DFT results

ZrTaFe$_2$ (#123) by DFT (PBEsol) -> magnetic moment per atom 0.25 Bohr magnetons per atom
Cu3Au-type PtNi$_3$, -1% biaxial strain parallel to (110) by DFT-LDA -> magnetic moment per atom 0.44 Bohr magnetons per atom; vs expt.: unstrained PtNi3 (Cu3Au type (L1_2), ordered, Pm-3m): saturation moment per atom = 0.38 μB (annealed, ordered; extrapolated to 0 K)
FeRh$_2$In (#123) by r2SCAN+SOC -> magnetic moment per atom 1.16 Bohr magnetons per atom
ZrCrAu8 (P4/m), on the lattice of ZrTiAu8 by DFT-LDA -> magnetic moment per atom 0.34 Bohr magnetons per atom
PtNi$_2$Ga (#123) by mBEEF -> magnetic moment per atom 0.26 Bohr magnetons per atom
Mn$_2$Ge (#139) by mBEEF -> magnetic moment per atom 1.62 Bohr magnetons per atom
YMn₂Si₂ (I4/mmm, no. 139) by WC -> magnetic moment per atom 0.67 Bohr magnetons per atom
FeNbO$_4$ (iron(III) niobate) (#30) by r2SCAN meta-GGA (remark: not the ground state) -> magnetic moment per atom 0.83 Bohr magnetons per atom
Co$_2$FeZn (#123) by TM -> magnetic moment per atom 1.32 Bohr magnetons per atom
MoTe$_3$S$_8$ (#166) by r2SCAN+rVV10 -> magnetic moment per atom 0.17 Bohr magnetons per atom
Fe$_9$Ge (#12) by r2SCAN meta-GGA -> magnetic moment per atom 2.29 Bohr magnetons per atom
Rb$_2$MoCl$_4$Br$_2$ (#139) by r2SCAN+rVV10 -> magnetic moment per atom 0.22 Bohr magnetons per atom
ZrTiZn$_4$ (#216), +2.25% biaxial strain parallel to (001) by BLYP -> magnetic moment per atom 0.33 Bohr magnetons per atom
YMnFeGe$_2$ (#119) by LAK -> magnetic moment per atom 1.23 Bohr magnetons per atom
CuCl3 (C2/m), -3.6% uniaxial strain along [001] by optB88-vdW -> magnetic moment per atom 0.00 Bohr magnetons per atom
Ti3AuN (Pm-3m) by DFT-LDA -> magnetic moment per atom 0.00 Bohr magnetons per atom
MnAuNi (I4mm) by DFT (PBEsol) (remark: not the ground state) -> magnetic moment per atom 1.30 Bohr magnetons per atom
V$_2$AlZn$_5$ (#21) by BLYP -> magnetic moment per atom 0.58 Bohr magnetons per atom
FeNi$_2$MgN (#123) by LDA (VWN) -> magnetic moment per atom 0.29 Bohr magnetons per atom
Cu2MoBr6 (R-3), +1.2% biaxial strain in the (0001) plane by HSEsol -> magnetic moment per atom 0.22 Bohr magnetons per atom
MgCoGa (#107) by optB88-vdW -> magnetic moment per atom 0.14 Bohr magnetons per atom
VRuIrGa (F-43m), at 1.5 GPa by DFT (PBEsol) -> magnetic moment per atom 0.24 Bohr magnetons per atom
ZrV5O3 (P31m), on the lattice of ZrAg5O3 by DFT (PBEsol) (remark: doubtful: the run may have ended in a false, metastable or unconverged electronic or spin state) -> magnetic moment per atom 0.41 Bohr magnetons per atom
Cu$_3$CdZn$_2$O$_6$ (#156) by TASK -> magnetic moment per atom 0.25 Bohr magnetons per atom
CoNiCu4 (P4/mmm) by r2SCAN meta-GGA -> magnetic moment per atom 0.29 Bohr magnetons per atom
CdNiSnSe$_4$ (#82) by PBEsol+SOC (remark: not the ground state) -> magnetic moment per atom 0.28 Bohr magnetons per atom
Hf$_8$Co$_2$MgAg (#139) by r2SCAN meta-GGA -> magnetic moment per atom 0.15 Bohr magnetons per atom
FePtCu$_2$ (#99) by HSE06 hybrid DFT -> magnetic moment per atom 0.86 Bohr magnetons per atom
RhNi$_2$Sn (#123) by WC -> magnetic moment per atom 0.10 Bohr magnetons per atom
V$_2$Fe$_3$Al (#123) by DFT-LDA -> magnetic moment per atom 0.11 Bohr magnetons per atom
Fe$_2$AlGe (#123) by OFR2 -> magnetic moment per atom 0.06 Bohr magnetons per atom
VS$_2$ (vanadium disulfide) (#186) by DFT-LDA -> magnetic moment per atom 0.01 Bohr magnetons per atom